When the (10-10) surface of Mg5Bi (R32) (9.6 Å film) is calculated with r²SCAN, the calculated band gap is 0.00 eV. We ran HSE06 on D019 Co3Pt (0001) (4.1 Å thick layer) and found that its calculated band gap is 0.00 eV. We ran HSE06 on Ni4Cu3Zn (#139) and found that its calculated band gap is 0.00 eV. When magnesium dicarbide (100) (#136) (11.8 Å thick layer) is calculated with HSE06, the calculated band gap is 3.32 eV. We ran HSE12s on a (101) film of BaSr2In3 (about 8 Å thick ({310} on the underlying cubic axes), with Tl for the outermost In) and found that its calculated band gap is 0.00 eV. We ran r2SCAN+D3(BJ) on a sheet of Sb6SSe3Te5 (#8) (2 layers thick) and found that its calculated band gap is 0.56 eV. We ran HISS on Mg2ZnV2O8 (C2/m) and found that its calculated band gap is 5.68 eV. When the (110) surface of ScPtNiSn (F-43m) (9.0 Å film) is calculated with HSE06, the calculated band gap is 0.00 eV.